Computed values

compound	symmetry	case	functional	remark	computed VBM–CBM gap [eV]
dicadmium stannate	C2/m	(110) surface, thickness t = 12.5 Å	HISS+SOC	-	3.1
CaPdNiP2	-	(100) film, about 8 Å thick, with Sr for the outermost Ca	DFT (r2SCAN)	-	0.0
laurionite-type BaClHO	-	(010) surface, thickness t = 7.1 Å	hybrid DFT (HSE06)	-	5.5
AgAl4	I4/mmm	-	DFT (PBEsol)	-	0.0
YPt2Cu2	I4/mmm	(100) surface, 7.5 Å film	mTASK	-	0.0
Te2Ti3	I4/mmm	two-dimensional crystal, layer count 3	DFT (LDA)	-	0.0
LaRh2Ti2	I4/mmm	(100) surface, thickness t = 6.4 Å	hybrid DFT (HSE06)	-	0.0
SrMg2Ir2	I4/mmm	-	hybrid DFT (HSE06)	-	0.0
ordered GaP0.5As0.5	-	(010)-cut slab, film thickness ca. 14 Å, Miller–Bravais indices {11-20} in the underlying hexagonal lattice	HISS	-	1.3
Fe2Ni5	C2/c	-	r2SCAN+rVV10	-	0.0
SrCa3Zr4N8	C2/m	-	r2SCAN-L	-	0.0
CGe3Sn2	Imm2	(100) surface, thickness t = 3.9 Å	HISS	-	1.2
Cl2CuLi4N	Immm	(100) surface, thickness t = 9.0 Å	HSEsol	-	0.6
AlMoN2	P3m1	-	r2SCAN+SOC	-	0.0
HfZr4CN4	Imm2	-	optPBE-vdW	-	0.0
Mg2NiO6Pd	R3	-	DD-r2SCANH	-	2.5
Ca2Ga4LaSi4Y	C2/m	-	HISS	-	0.0
Tl2O6BrCl	R3m	-	hybrid DFT (HSE06)	-	5.5
CmCd3O4	Pm-3m	-	hybrid DFT (HSE06)	doubtful	0.0
CoGa4Ru2Sc	R-3m	(11-20) surface, thickness t = 10.6 Å	DFT (r2SCAN)	-	0.0
CrV11	Cmmm	(010) surface, thickness t = 6.3 Å	hybrid DFT (HSE06)	-	0.0
Nb3MoCN2	Immm	-	HISS	-	0.0
AuSb3Sn4	Pmn21	(010) surface, thickness t = 8.0 Å	hybrid DFT (HSE06)	-	0.7
V4Mo	R-3m	(0001) surface, 17.4 Å film	HSE12s	-	0.0